Calculated properties

- tetragonal Ac6 As1 S5 [P4/mmm]: r2SCAN elastic shear modulus 38 GPa, Young's modulus (Y) 98 GPa
- orthorhombic Ag1 Cs2 Sb1 Te4 [Fddd]: r2SCAN+rVV10 elastic shear modulus 5.7 GPa, Young's modulus (Y) 14.8 GPa
- monoclinic Cs1 I4 Tl1 [P2<sub>1</sub>/c]: r2SCAN+rVV10 elastic shear modulus 4 GPa, Young's modulus (Y) 11 GPa
- NaLa12Sn2VO24 [P1]: HSE06 calculated bandgap energy 1.96 eV
- BeSiN2 [Pna21]: r2SCAN energy separation to the next conduction band at the CBM 0.46 eV, smallest separation ΔE<sub>min</sub> to the next band for near-edge hole states 0.01 eV, effective hole mass m<sub>h</sub>* along the direction of smallest mass 0.90 m_e, effective hole mass m<sub>h</sub>* along the direction of largest mass 3.07 m_e, splitting between the spin-up and spin-down valence band maxima 0.00 eV, splitting between the top two valence bands at the VBM 0.09 eV
- monoclinic La12 O28 Re1 Ta3 [Pm]: r2SCANh calculated bandgap energy 1.59 eV
- monoclinic Nb2 Pd1 S6 [C2/m]: r2SCAN+rVV10 V/N 19.5 Å3/atom
- CoSn3Br3 [P21/m]: r2SCAN+rVV10 calculated density 6.00 g/cm3, energy relative to the most stable decomposition products 261 meV atom⁻¹, E<sub>coh</sub> per atom 3.11 eV atom⁻¹, density of states at the Fermi energy 0.31 per eV per atom
- monoclinic Au3 Ba10 I17 [P2<sub>1</sub>/m]: r2SCAN+rVV10 elastic shear modulus 11 GPa, Young's modulus (Y) 28 GPa
- IrBi2 [Pa-3]: r2SCAN bulk elastic modulus 108 GPa
- hexagonal Ag2 Au3 Ba1 [P6/mmm]: LDA bulk elastic modulus 106 GPa
- monoclinic Hf3 N4(201) [C2/m]: r2SCAN IP 5.56 eV